- HfWS2Se2, sheet, on the lattice of HfZrS2Se2: PW91 average DOS within approximately ±0.2 eV of the Fermi level 0.762 states/eV per atom
- monoclinic Au7Zn (space group P2/m, #10), [010] axis strained uniaxially by +1.5%: PBEsol average DOS within approximately ±0.2 eV of the Fermi level 0.300 states/eV per atom, total energy per atom referenced to zero strain 1.055 meV per atom, uniaxial stress (+ tensile, − compressive) 0.965 GPa
- orthorhombic ZnSiPSb (space group Pmm2, #25): revPBE (remark: doubtful) average DOS within approximately ±0.2 eV of the Fermi level 0.156 states/eV per atom
- rhombohedral CdZnTe2 (space group R-3m, #166): r2SCAN average DOS within approximately ±0.2 eV of the Fermi level 0.392 states/eV per atom, mean carrier speed at the Fermi energy 5.136 10⁵ m/s